When Zn5Se3STe [Cm] is calculated with DFT (PBEsol) (remark: doubtful), the direction-averaged optical dielectric constant is 7.584 and the static refractive index n(0) averaged over directions is 2.754.
When Pb4SSe2Te [P-4m2] is calculated with GAM (remark: doubtful), the direction-averaged optical dielectric constant is 7.788 and the static refractive index n(0) averaged over directions is 2.791.
When Sc6YGaO12 [R-3] is calculated with DFT (PBEsol), the direction-averaged optical dielectric constant is 4.547, the static refractive index n(0) averaged over directions is 2.132 and the signed birefringence (nε − nω) is -0.012.
When RbH2SeI [Pmma] is calculated with DFT (PBEsol), the direction-averaged optical dielectric constant is 3.098 and the static refractive index n(0) averaged over directions is 1.760.